Simulation summary

| crystal | space group | case | theory | remark | result |
|---|---|---|---|---|---|
| triclinic C₆H₄F₈N₂O₆ | P1̄ | under uniaxial strain of -1.5% in the [100] direction, other dimensions fixed | r2SCAN+D3(BJ) | doubtful | directionally averaged hole effective mass (harmonic mean) 5.750 mₑ |
| monoclinic Ti₄C₂SnPb | P2/m | - | DFT-LDA | - | ΔEf -0.71 eV atom⁻¹ |
| NdRu2AsP | I4mm | on the lattice of LaRu2AsP | WC | - | N(E) within ~0.2 eV of EF 3.264 states/eV per atom; spin polarization near EF 84.36 %; maximum atom-resolved spin moment 3.330 μ_B |
| tetragonal MgCoPt₂B | P4/mmm | - | PET-OMat-S (machine-learned potential) | - | lowest zone-centre optic mode frequency (negative when imaginary) 57.24 cm⁻¹ |
| monoclinic TiPt₂S₅Se | Cm | - | r2SCAN+D3(BJ) | - | shortest Ti nearest-neighbour distance 2.336 Å; longest Ti–neighbour distance in the first coordination sphere 2.607 Å |
| trigonal CaZrSO₆ | P312 | - | DFT (r2SCAN) | - | electron effective mass 0.60 mₑ |
| monoclinic WCr₁₀ | C2/m | biaxially strained by +1% in the (010) plane | r2SCAN-L | - | N(E) within ~0.4 eV of EF 0.774 states/eV per atom |
| FeMnS3 | P21/m | - | mBEEF | - | magnetic moment 0.76 μB per atom |
| monoclinic Au₃Ni₄ | C2/m | with the lattice vectors of Rh₃Ni₄ | DFT (r2SCAN) | - | average nearest-neighbour interatomic distance 2.478 Å; average nearest-neighbor distance at the 12-coordinate Au site 2.579 Å |
| Mg4Ag3 | I4/mmm | - | AM05 | - | N(E) within ~0.2 eV of EF 0.271 states/eV per atom |
| triclinic CdGaAlSe₂TeS | P1 | with the lattice vectors of MgGaAlSe₂TeS | evGW@r2SCAN | - | calculated bandgap energy 2.87 eV |
| NaScAs2O7 | C2 | +2% biaxial strain in the (001) plane | PBE0-1/3 | - | calculated minimum direct band gap 7.335 eV |
| orthorhombic Mg₂La₃LuO₈ | Amm2 | - | MACE-MPA-0 (machine-learned potential) | - | ΔEf -3.27 eV atom⁻¹ |
| trigonal Ti₆Sc₂N | P3̄m1 | - | hybrid DFT (HSE06) | - | lowest zone-centre optic mode frequency (negative when imaginary) 129.4 cm⁻¹ |
| monoclinic Cd₄HfSiO₈ | P2/m | - | hybrid DFT (HSE06) | - | average nearest-neighbor distance at the 6-coordinate Hf site 2.073 Å |
| trigonal Li₁₄MnCuO₉ | P3 | - | hybrid DFT (HSE06) | - | magnetic moment 0.24 μB per atom |
| trigonal Nb₃CrAl₂C₂ | P3m1 | - | DFT (PBEsol) | - | B0 186 GPa |
| tetragonal CsCu₂P | I4₁/amd | - | SOGGA11 | - | electron effective mass 0.40 mₑ |
| CuMnO2 | P-1 | +1% biaxial strain in the (001) plane | DFT (r2SCAN) | - | magnetic moment 0.00 μB per atom |
| rhombohedral InGa₂B₂Bi₅ | R3m | - | DFT (r2SCAN) | - | N(E) within ~0.2 eV of EF 0.171 states/eV per atom |
| cubic ordered Ba₀.₅Ca₀.₅HfO₃ | Fm3̄m | with the lattice vectors of BaSrHf₂O₆ | DFT-LDA | - | electron effective mass 0.47 mₑ |
| orthorhombic ordered MoAs₀.₅P₀.₅ | Pmm2 | - | DFT (PBEsol) | - | ΔEf -0.51 eV atom⁻¹ |
| Cd8SeTe7 | Pmm2 | - | LAK | - | electron effective mass 0.10 mₑ |
| cubic LiTiRhGe | F4̄3m | - | hybrid DFT (HSE06) | without LO-TO splitting | top zone-centre optical mode 447 cm⁻¹ |